Simulation summary

L12 Pd3Ti, Zn dopant on a Pd site (Zn_Pd), 1 out of 24
functional: r2SCAN+SOC
average DOS within approximately ±0.4 eV of the Fermi level: 1.063 states/eV per atom

Zr5Te6 (space group P-3m1, trigonal), Mg dopant on a Zr site (Mg_Zr) (site 1 of 4), 1 out of 15
functional: HSE06 hybrid DFT
average DOS within approximately ±0.4 eV of the Fermi level: 0.475 states/eV per atom

1T-TiTe2 (space group P-3m1), Ge substituting for Ti, 1 in 9
functional: rVV10
average DOS within approximately ±0.4 eV of the Fermi level: 0.526 states/eV per atom

Sc3SiSe2 (space group Immm, orthorhombic), S dopant on a Se site (S_Se), 10% S substitution
functional: DFT (PBEsol)
average DOS within approximately ±0.4 eV of the Fermi level: 0.335 states/eV per atom

Au7In6Sn2 (space group R3), Zn substituting for In (11-fold site), 1 in 12
functional: r2SCAN meta-GGA
average DOS within approximately ±0.4 eV of the Fermi level: 0.368 states/eV per atom

BiCu4Mg (space group F-43m, cubic)
functional: BLYP
remark: doubtful
average DOS within approximately ±0.4 eV of the Fermi level: 0.329 states/eV per atom

Ni4RhNb (space group F-43m, cubic), Co dopant on a Rh site (Co_Rh), 1 out of 4
functional: DFT (PBEsol)
remark: doubtful: two programs disagree under PBEsol
average DOS within approximately ±0.4 eV of the Fermi level: 1.178 states/eV per atom
net magnetic moment of the simulation cell (spin only): 2.793 μ_B
largest on-site spin moment: 1.451 μ_B

Ge6Se5S (space group Imm2, orthorhombic)
functional: rev-vdW-DF2
average DOS within approximately ±0.4 eV of the Fermi level: 0.109 states/eV per atom
ΔE_mix vs. Amm2 GeS and Amm2 GeSe: 3.203 meV atom⁻¹

ZrRuRhGa (space group F-43m), Ti substituting for Zr, 1 in 8
functional: DFT (PBEsol)
average DOS within approximately ±0.4 eV of the Fermi level: 0.165 states/eV per atom

AgZrHf2N (space group P4/mmm, tetragonal), neutral Ag monovacancy (V_Ag), 30-atom simulation cell
functional: DFT (PBEsol)
average DOS within approximately ±0.4 eV of the Fermi level: 0.742 states/eV per atom

WTaS2Se2 (space group R3m, rhombohedral), neutral W monovacancy (V_W), 24-atom simulation cell
functional: BEEF-vdW
average DOS within approximately ±0.4 eV of the Fermi level: 0.630 states/eV per atom

Zn9Sc2Ca (space group C2/m, monoclinic), Au dopant on a Zn site (Au_Zn) (site 2 of 3), 1 out of 27
functional: DFT (PBEsol)
average DOS within approximately ±0.4 eV of the Fermi level: 0.602 states/eV per atom

Ni3Sn-type InTi3, As dopant on an In site (As_In), 25% As substitution
functional: HSE06 hybrid DFT
average DOS within approximately ±0.4 eV of the Fermi level: 0.624 states/eV per atom

Sn3Ag12Mg (space group P4/mmm, tetragonal)
functional: BLYP
average DOS within approximately ±0.4 eV of the Fermi level: 0.308 states/eV per atom

TiAu4Zn3 (space group P4/mmm)
functional: DFT (PBEsol)
average DOS within approximately ±0.4 eV of the Fermi level: 0.485 states/eV per atom

Ga3Fe3Mn2 (space group Pmmm, orthorhombic), neutral Fe monovacancy (V_Fe) (site 2 of 3), 32-atom simulation cell
functional: r2SCAN meta-GGA
average DOS within approximately ±0.4 eV of the Fermi level: 0.536 states/eV per atom
spin polarisation in the vicinity of the Fermi level: -25.74 %
largest on-site spin moment: 3.428 μ_B

Ca5Ge3 (space group I4/mcm, tetragonal)
functional: DFT (PBEsol)
average DOS within approximately ±0.4 eV of the Fermi level: 0.536 states/eV per atom

SnIn2Pd4Ca (space group R-3m, rhombohedral), neutral antisite In on the Pd sublattice (In_Pd) (14-fold site), 32-atom simulation cell
functional: HSE06 hybrid DFT
average DOS within approximately ±0.4 eV of the Fermi level: 0.290 states/eV per atom

Ir3ZnGa2 (space group P4/mmm), Mg substituting for Zn, 1 in 4
functional: BEEF-vdW
average DOS within approximately ±0.4 eV of the Fermi level: 0.207 states/eV per atom

IrRuO4 (space group I41md, tetragonal)
functional: DFT-LDA
average DOS within approximately ±0.4 eV of the Fermi level: 0.483 states/eV per atom
ΔE_mix vs. P42/mnm RuO2 and P42/mnm IrO2: -12.09 meV atom⁻¹
arithmetic mean of the Voigt and Reuss shear moduli: 94.81 GPa
Young's modulus (Voigt–Reuss–Hill average): 259.0 GPa
max. Γ phonon freq. (computed cell): 784.5 cm-1
ν (Hill average): 0.366

GaPt6Ta (space group P4/mmm, tetragonal)
functional: DFT (PBEsol)
average DOS within approximately ±0.4 eV of the Fermi level: 0.319 states/eV per atom

Ti2CrIr (space group P4/mmm)
functional: r2SCAN meta-GGA
remark: doubtful: a missing or small moment may come from starting with too little spin, or none
average DOS within approximately ±0.4 eV of the Fermi level: 0.827 states/eV per atom

Bi2SnLa (space group P4/mmm, tetragonal), neutral He at an interstitial site (He_i), 32-atom simulation cell
functional: r2SCAN+SOC
average DOS within approximately ±0.4 eV of the Fermi level: 0.590 states/eV per atom

TiNb3C2N2 (space group I4/mmm), neutral N interstitial, 32-atom cell
functional: HSE06 hybrid DFT
average DOS within approximately ±0.4 eV of the Fermi level: 0.293 states/eV per atom

AuCuSn2 (space group P-3m1), neutral Cu vacancy (next to 1 Au, 1 Cu and 6 Sn), 36-atom cell
functional: r2SCAN+D3(BJ)-ATM
average DOS within approximately ±0.4 eV of the Fermi level: 0.329 states/eV per atom

Ti4NiCu (space group P4/mmm)
functional: DFT-LDA
average DOS within approximately ±0.4 eV of the Fermi level: 0.800 states/eV per atom

Fe2La2GeSi (space group P4mm, tetragonal), neutral Fe monovacancy (V_Fe), 24-atom simulation cell
functional: r2SCAN meta-GGA
average DOS within approximately ±0.4 eV of the Fermi level: 0.828 states/eV per atom

Ni2TaMg (space group P4/mmm, tetragonal)
functional: MS-B86bl
average DOS within approximately ±0.4 eV of the Fermi level: 0.657 states/eV per atom

Ga2Ag3Sr (space group P-1, triclinic), neutral Ag monovacancy (V_Ag) (next to 5 Ag and 4 Ga), 24-atom simulation cell
functional: DFT (PBEsol)
average DOS within approximately ±0.4 eV of the Fermi level: 0.440 states/eV per atom

Hf2IrAl8 (space group P4/mmm)
functional: DFT (PBEsol)
average DOS within approximately ±0.4 eV of the Fermi level: 0.372 states/eV per atom

CoMo5Ta6 (space group Immm, orthorhombic)
functional: WC
average DOS within approximately ±0.4 eV of the Fermi level: 0.645 states/eV per atom

infinite-layer CuSrO2 (space group P4/mmm, tetragonal)
functional: v2-sregTM
average DOS within approximately ±0.4 eV of the Fermi level: 0.181 states/eV per atom